{"formula": "Y3CdAlS7", "sg": "P6_3, #173", "case": "under biaxial strain of +1.5% in the (0001) plane, other dimensions fixed", "xc": "DFT (PBE)", "remark": "doubtful", "hole mass (harmonic mean over directions) [m_e]": 0.868}
{"formula": "spinel CdAl2O4", "xc": "DFT (PBEsol)", "remark": "doubtful", "hole mass (harmonic mean over directions) [m_e]": 0.719}